First-principles data

Calculations on vacancy-mediated Sc diffusion in titanium disilicide (space group Fddd) (substitutional on the Ti site, paired with V_Ti, lattice parameters a < b < c) with r2SCAN meta-GGA yield a net Bader charge of the Sc atom in the transition state of 1.38 e, a m_Sc at the TS of 0 Bohr magnetons, a saddle-point relaxation volume of 12.2 Å^3, a minimum Sc-Si distance at the transition state of 2.60 Å and a minimum Sc-Ti distance at the transition state of 3.18 Å.

Calculations on a substrate-free HfO2 film with a thickness of 6 cation layers, cut parallel to the (100) plane of the polar Pca21 crystal (polar axis ∥ c, uncapped, 1×2 cell, Hf-site Nd doping in the first subsurface cation plane, 2 Nd and 1 O vacancy per 51 Å²) with r2SCAN on r2SCAN+rVV10 geometries (remark: the same calculation in r2SCAN+rVV10 missed its lab check; the doped film is only metastable; the doped film is only metastable with the dopants in the middle; includes a rearrangement of a face with the dopants in the middle) yield a segregation energy from the film center, negative if favorable of -0.194 eV per Nd.

With DFT (PBEsol), we obtain for the band of the O-H stretch of weakly hydrogen-bonded OH bonded to Si (the higher in wavenumber of 2 such; 2 modes per cell) at the reacting site before the step O-H* + RuCp2 → O-Ru(C5H5)* + CpH on Q³ α-cristobalite SiO2(101) surface (4.9 SiOH nm⁻²) (1.6 nm² surface cell) (remark: not checked against measurements) an out-of-plane IR intensity per cell of 3.4 km/mol.

With DD-r2SCAN, we obtain for a C substitutional on O in alpha-alumina (space group R-3c) (μ_tot(q = +6) = 0 μB, μ_tot(q = +5) = 1 μB, q = +5 in a metastable atomic configuration) (remark: it has rearranged away from the named sites; one charge is never the lowest (negative U); the same atoms are lower as another defect; an unsure charge correction; such values missed their lab check) an E_rel (q = +6, from the q = +5 geometry) of 1.88 eV, a Huang–Rhys factor in charge state +6, starting from the geometry of charge state +5 of 43, an effective mode energy in charge state +6, one-dimensional +6/+5 configuration coordinate of 38 meV, an E_rel (q = +5, from the q = +6 geometry) of 2.04 eV, a Huang–Rhys factor in charge state +5, starting from the geometry of charge state +6 of 43 and an effective mode energy in charge state +5, one-dimensional +6/+5 configuration coordinate of 42 meV.

Calculations on a Tc substitutional on Hf in monoclinic hafnium oxide (charge -2, spin 1/2, about C1 symmetry, nucleus: Hf with 7 O at 2.00 to 2.25 Å, 3.28 Å from the atom with the most spin) with HSE06 hybrid DFT (remark: hardly checked against measurements for such a metal; the isotropic part lacks core polarization) yield a ¹⁷⁷Hf Fermi contact hyperfine interaction of 6.20 MHz and an axial part (A∥ − A_iso)/2 of the ¹⁷⁷Hf hyperfine tensor of 0.26 MHz.

Calculations on O2 adsorbed on fluorinated rutile GeO2(110), with 5.6 terminal F and 5.6 bridging F per nm² (coverage 0.93 per nm², intact) with r2SCAN+rVV10 yield a q_ads (Bader, net) of 0.01 e, an adsorption-induced change in vacuum level, ΔE_vac of -0.03 eV and an absolute Hirshfeld spin moment of the adsorbate of 1.99 Bohr magnetons.

With harmonic transition-state theory on RPBE//rev-vdW-DF2, we obtain for the reaction H2O* + F* → HF* + OH* on Mo(321) precovered with 10.8 F per nm² (1.11 nm² cell) a common logarithm of the rate constant of the forward reaction in s⁻¹ per site, at 200 °C and unit coverages of 8.4, a common logarithm of the rate constant of the forward reaction in s⁻¹ per site, at 300 °C and unit coverages of 8.9, a common logarithm of the rate constant of the forward reaction in s⁻¹ per site, at 400 °C and unit coverages of 9.2 and a log10 of the reverse reaction rate per site in s⁻¹ at unit coverages and 300 °C of 7.5.

With LAK on r2SCAN geometries, we obtain for an O atom (bonded to 1 In and 4 Zn; to 1 In and 3 Zn without the defect; 2.97 Å from the defect) at interstitial H (charge -1; as a hydroxyl; nearest metals Zn at 2.4 Å, In at 2.5 Å, Zn at 2.6 Å, In at 2.7 Å and Zn at 2.7 Å) in a-InZnO (In:Zn = 1:2) (remark: such values missed their lab check; a learned potential made the glass; it may ionize in a larger cell; metals trap two of the electrons, and in HSE06 such forms are almost never as stable as charge +1) a ¹⁷O NMR quadrupolar coupling parameter C_Q of -2.67 MHz.

With r2SCAN ΔSCF, we obtain for a metal with a share of the trapped electrons at interstitial H (charge -1; with two electrons trapped on metals) in am-InGaZnO4 (remark: not checked against measurements; a learned potential made the glass; without the cell's charged background, about 0.2 eV higher per unit of positive charge; some sites may ionize in a larger cell; some sites aren't minima in HSE06; most sites include a lasting rearrangement of the glass; most sites are probably less stable than at charge +1) an avg. ΔBE(In 3d) (68 In sites, vs. mean In BE of the defect-free film) of -0.45 eV, a minimum In 3d core-level binding-energy shift over 68 In sites (relative to the In mean in the defect-free film) of -1.15 eV, a highest In 3d core-level shift among 68 In sites, relative to the mean In 3d binding energy of the defect-free film of 0.35 eV and an average In 3d chemical shift for indium bonded to 3 O (19 sites, relative to the mean indium binding energy in the defect-free film) of -0.33 eV.

With r2SCAN on HSE06 geometries, we obtain for Au on Si's site next to interstitial vanadium (V, which isn't a vacancy) in diamond cubic Si (space group Fd-3m) (charge -1, spin 3/2, about C3v symmetry, nucleus: Si with 3 Si at 2.34 to 2.35 Å, 1 Au at 2.46 Å and 1 V at 2.72 Å, 2.72 Å from the atom with the most spin, mean of 3 alike) (remark: sensitive to the k-mesh; the isotropic part lacks core polarization) a Fermi-contact hyperfine coupling a for silicon-29 of 22.3 MHz and a silicon-29 dipolar hyperfine coupling constant (A∥ − A_iso)/2 of 2.23 MHz.

With optB86b-vdW on r2SCAN geometries, we obtain for interstitial Be diffusion in pentatitanium trisilicide (space group P63/mcm) (remark: not checked against measurements) a diffusion barrier along [001] of 1.34 eV, an Em (3D) of 2.54 eV and a dissolution energy of Be at the rate-limiting saddle point (reference: bulk beryllium) of 2.03 eV.

Calculations on the band of the rock of CH3 bonded to Si (the 3rd highest in wavenumber of 3 such; one mode per cell) at the reacting site after the step O-H* + SiMe3(NMe2) → O-SiMe3* + HNMe2 on hydroxyl-terminated bixbyite Y2O3(111) with 3.1 bridging OH groups per square nanometer (1.9 nm² surface cell) with DFT (PBEsol) (remark: such values missed their lab check in r2SCAN+rVV10; the product may have lower forms) yield a harmonic wavenumber of 634 1/cm.